First-principles data

Within Stillinger-Weber (force field), HgCd2S2Se (P3m1) is found to have a minimum optical phonon frequency ω_min at the Γ point (imaginary modes negative) of 54.75 cm⁻¹.
Within GGA-PBEsol, MoZnBa2O6 (Fm-3m) is found to have a minimum optical phonon frequency ω_min at the Γ point (imaginary modes negative) of 107.5 cm⁻¹, an average high-frequency dielectric constant of 5.427, a directionally averaged long-wavelength refractive index of 2.329 and a birefringence Δn (ne − no) of 0.000.
Within CHGNet 0.3.0 (machine-learned potential), FeLi2O2 (P-3m1) is found to have a minimum optical phonon frequency ω_min at the Γ point (imaginary modes negative) of 169.2 cm⁻¹.
Within PET-MAD-S 1.6 (machine-learned potential), hexagonal silver oxide (P-3m1) is found to have a minimum optical phonon frequency ω_min at the Γ point (imaginary modes negative) of 118.8 cm⁻¹.